DFT results

Formula & Case & Theory & Closest O(ads)–Ru(surf) contact [angstrom] & Closest C(ads)–Ru(surf) contact [angstrom] & Longest O-C bond length in the adsorbate [angstrom] & Intramolecular O–H bond length of the adsorbed species [angstrom] \\
\hline
adsorbed COOH on Ru(0001) bearing 2.9 preadsorbed trimethylenemethane (tmm) units per nm² & 1.02 nm² cell, tmm: trimethylenemethane & rev-vdW-DF2 & 2.16 & 2.03 & 1.36 & 0.98 \\